Calculated properties

At the DFT (PBEsol) level, LiCd2InS4 in I-42m shows an E_f of -0.80 eV per atom.
According to DFT-LDA, TaNb2Mo2Rh in I4mm (remark: doubtful: it includes the strain energy of another functional's geometry) has an E_f of -0.21 eV per atom.
According to PET-OMat-S (machine-learned potential), LaOs2Al2B in P4/mmm has an E_f of -0.55 eV per atom.
At the r2SCAN meta-GGA level, Nd2PtCu in Amm2 shows an E_f of -0.72 eV per atom.
At the r2SCAN meta-GGA level, CsMg4P2As in P4/mmm shows an E_f of -0.81 eV per atom.
At the r2SCAN+SOC level, Y2Rh3Ge in R-3m shows an E_f of -0.94 eV per atom.
At the HSE06 hybrid DFT level, Mg2Cd2SSe2Te in Amm2 shows an E_f of -1.00 eV per atom.
At the HSE06 hybrid DFT level, ZrTiPt in Imma (remark: doubtful: it includes the strain energy of another functional's geometry) shows an E_f of -0.88 eV per atom.